Calculated properties

Task: estimate the r²SCAN result for an In atom (bonded to 6 O at 2.11 to 2.27 Å) in amorphous InGaZnO4 (cooled at 270 K/ps) (defect-free, quenched sample 1) (remark: such values missed their lab check, which had only other elements; a learned potential made the glass).
Answer: ¹¹⁵In C_Q 270 MHz and EFG tensor asymmetry 0.40